First-principles data

compound  space group  system  method  remark  result
Al₃B₃As₄Sb₂  P3m1, #156  -  r2SCAN meta-GGA  -  a-axis length 3.812 Å; unit-cell edge length c 19.10 Å
AgZn2GaO4  I-42m  (100) surface, 12.0 Å film  HSE06 hybrid DFT  -  computed direct band gap 1.850 eV
InGa₅P₂As₄  Cm, #8  neutral In on the Ga site (site 2 of 5), 36-atom supercell, elemental reference states  MACE-MPA-0 (machine-learned potential)  -  ΔEf 0.3 eV
Pd₂Cu₂Sn(100) slab  C2/m, #12  12.6-Å-thick slab  r²SCAN+SOC  -  near-Fermi-level density of states (DOS, window half-width ≈ 0.2 eV) 0.385 states/eV per atom
C15 TaCr₂  -  Cd replacing Ta, 1 of 8 replaced  r²SCAN+SOC  -  energy of substitution 1.8 eV
TaPt₂Pd  Pmmn, #59  W replacing Ta, 1 of 8 replaced  r2SCAN meta-GGA  -  near-Fermi-level density of states (DOS, window half-width ≈ 0.4 eV) 0.450 states/eV per atom
MnRhPt6  I4/mmm  neutral Rh-on-Pt antisite (site 2 of 2), 32-atom cell  r2SCAN meta-GGA  -  near-Fermi-level density of states (DOS, window half-width ≈ 0.4 eV) 1.059 states/eV per atom; total magnetization of the cell 0.000 μB; largest single-site spin moment (m_max) 4.252 μB
Mn₄AuC₂As(11-20) slab  P-6m2, #187  4.4-Å-thick slab  r²SCAN+rVV10  doubtful: it includes the strain energy of another functional's geometry  surface formation energy 1.8 J m⁻²
AgCuIn₂Te₄  I-42m, #121  -  HSE06 hybrid DFT  -  atomic volume 32 Å³ per atom
Nb₄Mo(110) slab  I4/m, #87  5.1-Å-thick slab  mBEEF  -  work function Φ 3.9 eV
Cu₂SbTe₃  Cc, #9  -  r2SCAN meta-GGA  -  shortest interatomic distance 2.535 Å
CuBiO3  -  (100) film, about 10 Å thick (on the ordered crystal's own axes)  r2SCAN meta-GGA  -  near-Fermi-level density of states (DOS, window half-width ≈ 0.2 eV) 0.448 states/eV per atom
MgNi2In4  R-3m  -  WC  doubtful: it includes the strain energy of another functional's geometry  formation energy per atom 0.0 eV per atom
ordered Al₀.₅Ga₀.₅N(11-20) slab  P3m1, #156  7.9-Å-thick slab  WC  doubtful: it includes the strain energy of another functional's geometry  surface formation energy 2.3 J m⁻²
TaW3N4  P-6m2  (11-20) surface, 7.2 Å film  r2SCAN meta-GGA  -  average nearest-neighbour interatomic distance 2.118 Å; film thickness (nucleus to nucleus) 5.698 Å; shortest interatomic distance 2.037 Å
Y₂HfP₃  P-3m1, #164  Sr replacing Y, 1 of 8 replaced  DFT (PBEsol)  -  energy of substitution 1.5 eV
Sn₂WMo₂S₁₀  P1, #1  neutral S vacancy (site 3 of 6), 30-atom supercell, elemental reference states  HSE06 hybrid DFT  doubtful: it includes the strain energy of another functional's geometry  ΔEf 1.0 eV
CrRu2Zn  P4/mmm  neutral Zn vacancy, 32-atom cell  DFT (PBEsol)  -  near-Fermi-level density of states (DOS, window half-width ≈ 0.4 eV) 0.968 states/eV per atom; spin polarization P close to the Fermi level 8.47 %; total magnetization of the cell 2.811 μB; largest single-site spin moment (m_max) 0.466 μB
Ir₃Rh(0001) slab  P6₃/mmc, #194  11.0-Å-thick slab  DFT (PBEsol)  -  surface formation energy 2.7 J m⁻²
BeHgZn₂S₄(11-20) slab  R3m, #160  7.5-Å-thick slab  HSE06 hybrid DFT  -  surface formation energy 0.3 J m⁻²
RbAg₂Cl₃(010) slab  Immm, #71  8.2-Å-thick slab  r²SCAN+D3(BJ)  -  surface formation energy 0.3 J m⁻²
ordered WSe₀.₂₅S₁.₇₅  Cm, #8  -  rev-vdW-DF2  -  mh* (harmonic average over directions) 0.721 m_0; excess enthalpy over a mechanical mixture of P63/mmc WSe₂ and P63/mmc WS₂ 2.168 meV atom⁻¹
BaRuIrGe₂(100) slab  I-4m2, #119  12.8-Å-thick slab  HSE06 hybrid DFT  -  work function Φ 3.7 eV
Ca₂MgWN₄  Pmn2₁, #31  -  DFT (PBEsol)  -  lowest zone-center optical phonon frequency (negative if imaginary) 97.01 1/cm
BaIrNiCu  R3m, #160  -  MACE-MPA-0 (machine-learned potential)  -  incompressibility 78 GPa
Ti₅Mo(001) slab  P-1, #2  13.2-Å-thick slab  WC  doubtful: it includes the strain energy of another functional's geometry  surface formation energy 2.1 J m⁻²
SrS3  Aea2  (010) surface, 12.1 Å film  DFT (PBEsol)  -  IP 4.9 eV
PdAuIn₂  -  film, in (110) orientation,, thickness t ≈ 12 Å  HISS  -  computed energy gap 0.0 eV
LaYAsSb(11-20) slab  R3m, #160  10.8-Å-thick slab  PET-OMat-S (machine-learned potential)  -  surface formation energy 1.0 J m⁻²
Mo4BSi  P4/mcc  (101) surface, 7.4 Å film  r²SCAN+SOC  -  near-Fermi-level density of states (DOS, window half-width ≈ 0.2 eV) 0.587 states/eV per atom
Ni₆In₂SnSb  P-6m2, #187  neutral Ni vacancy (next to 3 In, 5 Ni and 3 Sn), 30-atom supercell, elemental reference states  r2SCAN meta-GGA  -  ΔEf 0.7 eV
NiCu2Al2  R3m  neutral Al vacancy (next to 6 Al and 6 Cu), 35-atom cell, from the pure elements  HSE06 hybrid DFT  doubtful: it includes the strain energy of another functional's geometry  ΔEf 0.5 eV